Cu₃Mo₄YO₁₂ in Im-3 by SevenNet-l3i5 (machine-learned potential) (remark: without LO-TO splitting) → ω_max(Γ) 542 1/cm
V₂Sc in P6/mmm, (0001) in-plane biaxial strain of +3%, no out-of-plane cell relaxation by HSE06 → density of electronic states g(E) within roughly 0.2 eV on either side of the Fermi level 0.597 states/eV per atom, average Fermi velocity 3.918 10⁵ m/s, strain energy 28.72 meV atom⁻¹, mean in-plane stress (negative in compression) 8.837 GPa
Sn₂Zn₃RhLa₃ in P-62m by r²SCAN → volume 24.1 Å³ per atom
Al₅Ni₃IrRu in P4mm, (001) in-plane biaxial strain of +3%, no out-of-plane cell relaxation by PBEsol → density of electronic states g(E) within roughly 0.2 eV on either side of the Fermi level 0.446 states/eV per atom, strain energy 26.98 meV atom⁻¹, mean in-plane stress (negative in compression) 10.76 GPa
MnCdSe₂ in R3m by PBE0 (remark: not the ground state) → theoretical electronic band gap 2.10 eV
Al₆NiPtTi₄ in Imm2, +1% isotropic strain within the (001) plane by mBEEF → density of electronic states g(E) within roughly 0.4 eV on either side of the Fermi level 0.670 states/eV per atom
Ni₃PtFe₄ in C2/m by SevenNet-0 (machine-learned potential) → arithmetic mean of the Voigt and Reuss shear moduli 50.08 GPa, polycrystalline Young's modulus (Hill) 134.7 GPa, VRH Poisson's ratio 0.345, polycrystalline longitudinal sound velocity 4.499 km/s, shear sound speed (polycrystalline) 2.188 km/s, θD^el 321.5 K
Zn₃Co₄Mg in P4/mmm by PBEsol (remark: doubtful: the cell is unstable against strain in DFT) → bulk modulus K 146 GPa
CdKRbO₂ in I4mm, -3% isotropic strain within the (001) plane by r²SCAN → electron effective mass 0.72 m_0
CTe₂ in Ibam, Ibam starting geometry by HSE06 → theoretical minimum vertical band gap 0.635 eV
SnO2, sheet by PBEsol → E_vac − E_CBM 5.70 eV
Ga₂Mg₂O₅ in P6₃/mmc by SCAN → theoretical electronic band gap 3.03 eV
AuAgTa₃ in Cm by EAM (force field) (remark: doubtful: it relaxed to a cell whose proportions differ from the given one's by over 8%) → shear sound speed (polycrystalline) 1.709 km/s, θD^el 217.7 K
Ni₂SnSeS₂ in C2/m by r²SCAN → volume 17.9 Å³ per atom
VNbSe₅ in P4/nmm by PBEsol → enthalpy of formation -0.31 eV/atom
Ir₆Hf₃ScY₂ in Immm by optB88-vdW → density of electronic states g(E) within roughly 0.4 eV on either side of the Fermi level 0.646 states/eV per atom
MnFe4PdCo2 in Pmmm by MACE-MPA-0 (machine-learned potential) → enthalpy of formation 0.04 eV/atom
W₄CrSc in Cm, pressure: 6 GPa by PET-OMAD-S (machine-learned potential) → volume 15.1 Å³ per atom
Ti2WFe3 in P4/mmm by LDA → magnetization M 0.27 Bohr magnetons per atom
SnHfPb₂O₆ in Fm-3m by SevenNet-l3i5 (machine-learned potential) → enthalpy of formation -1.97 eV/atom
LuYH₂O₂S₂ in Pm by HSE06 → volume 15.1 Å³ per atom
MgCaPH in R-3m by TPSS → harmonic mean of the directional hole effective masses 0.453 m_0
CuF₃ in C2/m, [010]–[001] shear strain: +4.5% by PBEsol+DMFT → theoretical electronic band gap 4.45 eV
Zn5HgSe3Te3 in P3m1, at 1.5 GPa by r²SCAN → volume 26.0 Å³ per atom
Pt₇Nb₆ in R-3m by PET-OMat-S (machine-learned potential) (remark: without LO-TO splitting) → ω_max(Γ) 258 1/cm
NiCuO₂ in Pmmm, +0.5% axial strain in the [010] direction by HISS → theoretical electronic band gap 0.00 eV; vs experiment: NiCuO2 (phase not stated): band gap = 2.4 eV (sol-gel film, grain size 115 nm)
Mo₃W₂Ta₃ in Imm2, -0.5% isotropic strain within the (010) plane by EAM (force field) → volume 16.4 Å³ per atom
PbCo₄Sc₅ in P4/mmm by LDA (remark: without LO-TO splitting) → ω_max(Γ) 315 1/cm
Ge₃SiC in Ima2 by LDA → density of electronic states g(E) within roughly 0.2 eV on either side of the Fermi level 0.093 states/eV per atom
Li₂RbTlTe₂ in P4mm by r²SCAN → lowest optical-branch frequency at the BZ center (negative for an imaginary mode) 31.46 1/cm
RuBiK₂O₆ in Fm-3m by PBEsol → volume 14.6 Å³ per atom
GaRhLa in P-62m by BEEF-vdW → enthalpy of formation -0.82 eV/atom